compound; system; theory; remark; result
reaction MoH2(EtCp)2* → MoH2(cyclo[C(CH2CH2)CHCHCHCH])(EtCp)* + H* on Mo(110) precovered with 9.1 H per nm²; cell cross-section 1.75 nm^2; harmonic transition-state theory on optB88-vdW//rev-vdW-DF2; "the same calculation in rev-vdW-DF2 missed its lab check on clean surfaces' barriers; may be too fast, as any rise to the separated fragments isn't counted"; base-10 logarithm of the reaction probability per incident gas molecule at 300 °C, if not blocked by the layer 0.0
reaction SiHCl3* → SiCl3* + H* on Si-terminated tetragonal WSi2(112) precovered with 4.0 N(CH3)2 per nm²; cell cross-section 1.24 nm^2; harmonic transition-state theory on RPBE//rev-vdW-DF2; "the barrier may be too low, as DFT didn't follow the whole path; may be too fast, as any rise to the separated fragments isn't counted"; base-10 logarithm of the reaction probability per incident gas molecule at 300 °C, if not blocked by the layer -16.4
step N2H4* → NH2NH* + H* on DMPD-precovered Ru(10-15) (1.2 DMPD/nm²); 1.69 nm² cell, dmpd: 2,4-dimethylpentadienyl; harmonic transition-state theory on optB88-vdW//rev-vdW-DF2; "the same calculation in rev-vdW-DF2 missed its lab check on clean surfaces' barriers; any barrier to entering the layer is left out"; base-10 logarithm of the reaction probability per incident gas molecule at 300 °C, if not blocked by the layer 0.0
the reaction Ir(hfac)(CO)2* → Ir(CO)2* + hfac* on Ir(111) precovered with 5.6 NH per nm²; 1.61 nm² cell, hfac: hexafluoroacetylacetonate; harmonic transition-state theory on rev-vdW-DF2; "this method missed its lab check on clean surfaces' barriers; the layer has a lower arrangement that the search missed; the barrier may be too high, as the path starts above the reactants' lowest state; counts from the reactant's rearranged layer; the top may be too high, as its layer is in a higher form than the reactant's; the search may have missed a lower arrangement of the layer; may be too fast, as any rise to the separated fragments isn't counted"; base-10 logarithm of the reaction probability per incident gas molecule at 300 °C, if not blocked by the layer 0.0
the reaction Rh(cod)(Cp)* → Rh(cyclo[CH2CH2CHCHCH2CHCHCH])(Cp)* + H* on Rh(211) precovered with 1.1 (Cp) per nm²; 1.78 nm² cell, cod: 1,5-cyclooctadiene; harmonic transition-state theory on rev-vdW-DF2; "this method missed its lab check on clean surfaces' barriers; may be too fast, as any rise to the separated fragments isn't counted"; base-10 logarithm of the reaction probability per incident gas molecule at 300 °C, if not blocked by the layer 0.0
the reaction AlH(CH3)2* → Al(CH3)2* + H* on Al-terminated Al3Ti(110) precovered with 10.0 Cl per nm²; 1.4 nm² cell; harmonic transition-state theory on RPBE//rev-vdW-DF2; "the layer has a lower arrangement that the search missed; the barrier may be far too high, as the path may not begin at the reactant's lowest pose; the saddle has no imaginary mode on a rigid slab; the surface itself rearranges; may include a further rebuilding of the surface; any barrier to entering the layer is left out"; base-10 logarithm of the reaction probability per incident gas molecule at 300 °C, if not blocked by the layer -5.1
elementary step RuCl2(CO)3(ads) → RuCl(CO)3(ads) + Cl(ads) on CsCl-structured RuSi(110) terminated by both Ru and Si, at CH3 precoverage of 6.2 nm⁻²; cell cross-section 0.97 nm^2; harmonic transition-state theory on r2SCAN+rVV10//rev-vdW-DF2; "the same calculation in rev-vdW-DF2 missed its lab check on clean surfaces' barriers; the barrier may be too high, as the path starts above the reactants' lowest state; the saddle has no imaginary mode on a rigid slab; the surface itself rearranges; the layer rearranges into a higher form than its reference, and a lower one may exist; may be too fast, as any rise to the separated fragments isn't counted"; base-10 logarithm of the reaction probability per incident gas molecule at 300 °C, if not blocked by the layer 0.0
the reaction MoO2Br2* → MoOBr2* + O* on Si-terminated Mo3Si(110) precovered with 7.4 Br per nm²; 1.35 nm² cell; harmonic transition-state theory on rev-vdW-DF2; "this method missed its lab check on clean surfaces' barriers; the layer rearranges into a higher form than its reference, and a lower one may exist; any barrier to entering the layer is left out; no saddle, and the path may rise further; may be too fast, as any rise to the separated fragments isn't counted"; base-10 logarithm of the reaction probability per incident gas molecule at 300 °C, if not blocked by the layer -9.2
reaction CoCp2* → Co(cyclo[CCHCHCHCH])(Cp)* + H* on Co/Si-terminated CoSi(100) precovered with 2.6 N(CH3)2 per nm²; cell cross-section 1.56 nm^2; harmonic transition-state theory on optB88-vdW//rev-vdW-DF2; "the same calculation in rev-vdW-DF2 missed its lab check on clean surfaces' barriers; any barrier to entering the layer is left out; may be too fast, as any rise to the separated fragments isn't counted"; base-10 logarithm of the reaction probability per incident gas molecule at 300 °C, if not blocked by the layer -0.1
reaction SiH3N(CH3)2* → N(CH3)2* + SiH3* on Ni-terminated δ-Ni2Si(100) (axes b < a < c) precovered with 3.8 N(CH3)2 per nm²; cell cross-section 1.05 nm^2; harmonic transition-state theory on RPBE//rev-vdW-DF2; "the barrier may be too high, as the path starts above the reactants' lowest state; the layer rearranges into a higher form than its reference, and a lower one may exist; may be too fast, as any rise to the separated fragments isn't counted"; base-10 logarithm of the reaction probability per incident gas molecule at 300 °C, if not blocked by the layer -30.9
chlorine transfer to the surface (Si2Cl6* → SiCl2SiCl3* + Cl*) on Si-terminated CoSi2(111) with an initial Si adatom density of 16.1 nm⁻²; cell cross-section 1.12 nm^2; harmonic transition-state theory on RPBE//rev-vdW-DF2; may be too fast, as any rise to the separated fragments isn't counted; log10 of the reactive uptake coefficient per gas-surface collision at T = 300 °C -19.3
reaction CH4* → CH3* + H* on Al-terminated γ-TiAl(110) precovered with 10.2 CH3 per nm²; cell cross-section 1.37 nm^2; harmonic transition-state theory on optB88-vdW//rev-vdW-DF2; "the same calculation in rev-vdW-DF2 missed its lab check on clean surfaces' barriers; the layer has a lower arrangement that the search missed; the surface itself rearranges; counts from the reactant's rearranged layer; may include a further rebuilding of the surface"; base-10 logarithm of the reaction probability per incident gas molecule at 300 °C, if not blocked by the layer -21.3
reaction SiH3N(CH3)2* → N(CH3)2* + SiH3* on Si-terminated MnP-type RhSi(011) (axes b < a < c) precovered with 3.8 N(CH3)2 per nm²; cell cross-section 1.58 nm^2; harmonic transition-state theory on r2SCAN+rVV10//rev-vdW-DF2; "the same calculation in rev-vdW-DF2 missed its lab check on clean surfaces' barriers; the layer rearranges into a higher form than its reference, and a lower one may exist; any barrier to entering the layer is left out; only an estimate, as no saddle converged; may be too fast, as any rise to the separated fragments isn't counted"; base-10 logarithm of the reaction probability per incident gas molecule at 300 °C, if not blocked by the layer -3.5
the reaction AlH(CH3)2* → AlH(CH3)* + CH3* on Al/Ni-terminated NiAl(110) precovered with 2.4 dmap per nm²; 1.64 nm² cell, dmap: 1-dimethylamino-2-propoxide; harmonic transition-state theory on rev-vdW-DF2; "this method missed its lab check on clean surfaces' barriers; the layer has a lower arrangement that the search missed; any barrier to entering the layer is left out"; base-10 logarithm of the reaction probability per incident gas molecule at 300 °C, if not blocked by the layer 0.0
reaction Ti(N(CH3)2)3(Cp)* → Ti(cyclo[CCHCHCHCH])(N(CH3)2)3* + H* on Si/Ti-terminated C54-TiSi2(131) (axes a < b < c); -; harmonic transition-state theory on RPBE//rev-vdW-DF2; the barrier may be too low, as DFT didn't follow the whole path; log10 of the reactive uptake coefficient per gas-surface collision at T = 300 °C -11.3
reaction Ni(EtCp)2* → Ni(cyclo[C(CHCH3)CHCHCHCH])(EtCp)* + H* on Ni/Si-terminated NiSi(111) precovered with 5.2 Cl per nm²; cell cross-section 1.54 nm^2; harmonic transition-state theory on optB88-vdW//rev-vdW-DF2; "the same calculation in rev-vdW-DF2 missed its lab check on clean surfaces' barriers; the layer rearranges into a higher form than its reference, and a lower one may exist; the search may have missed a lower arrangement of the layer; any barrier to entering the layer is left out; may be too fast, as any rise to the separated fragments isn't counted"; base-10 logarithm of the reaction probability per incident gas molecule at 300 °C, if not blocked by the layer -0.4
reaction AlH3(N(CH3)3)* → AlH2(N(CH3)3)* + H* on Al/Rh-terminated RhAl(110) precovered with 15.8 Al per nm²; cell cross-section 1.01 nm^2; harmonic transition-state theory on RPBE//rev-vdW-DF2; "the barrier may be too high, as the path starts above the reactants' lowest state; the surface itself rearranges; may be too fast, as any rise to the separated fragments isn't counted"; log10 of the reactive uptake coefficient per gas-surface collision at T = 300 °C -5.5
reaction AlH3(N(CH3)3)* → AlH2(N(CH3)3)* + H* on Al-terminated Al3Ta(110) precovered with 7.2 Br per nm²; cell cross-section 1.4 nm^2; harmonic transition-state theory on r2SCAN+rVV10//rev-vdW-DF2; "the same calculation in rev-vdW-DF2 missed its lab check on clean surfaces' barriers; the layer has a lower arrangement that the search missed; the surface itself rearranges; may include a further rebuilding of the surface; may be too fast, as any rise to the separated fragments isn't counted"; base-10 logarithm of the reaction probability per incident gas molecule at 300 °C, if not blocked by the layer -0.5
ScI3(ad) → ScI2(ad) + I(ad) on Al/Sc-terminated Al3Sc(111) precovered with 16.4 × 10¹⁴ Al atoms/cm²; cell cross-section 1.16 nm^2; harmonic transition-state theory on RPBE//rev-vdW-DF2; "the barrier may be too high, as the path starts above the reactants' lowest state; the saddle has no imaginary mode on a rigid slab; the surface itself rearranges; the saddle is mainly another motion than the bond's breaking; may be too fast, as any rise to the separated fragments isn't counted"; log10 of the reactive uptake coefficient per gas-surface collision at T = 300 °C 0.0
elementary reaction Si2Cl6* → SiCl2SiCl3* + Cl* on Si-terminated MoSi2(112) (tetragonal phase) at a preadsorbed Si coverage of 16.9 nm⁻²; cell cross-section 1.24 nm^2; harmonic transition-state theory on optB88-vdW//rev-vdW-DF2; "the same calculation in rev-vdW-DF2 missed its lab check on clean surfaces' barriers; the layer has a lower arrangement that the search missed; the surface itself rearranges; counts from the reactant's rearranged layer; DFT didn't follow the whole path; may be too fast, as any rise to the separated fragments isn't counted"; log10 of the reactive uptake coefficient per gas-surface collision at T = 300 °C -0.5